Simulation summary

[HSE06 ΔSCF on r2SCAN geometries] amorphous InGaZnO4 of low density (5.24 g/cm³), Ga atom (neighbours O at 1.83, 1.83, 1.86 and 1.88 Å; nearest metal Ga at 2.97 Å; 3.51 Å from the defect) at interstitial H (charge +1; as a hydroxyl; nearest metals In at 2.6 Å, Zn at 2.6 Å, Ga at 2.7 Å, In at 2.8 Å and Zn at 2.8 Å) (remark: not checked against measurements; a learned potential made the glass; without the cell's charged background, about 0.2 eV higher per unit of positive charge): Ga 2p XPS binding energy shift vs. the mean over Ga atoms in the defect-free film = 0.19 eV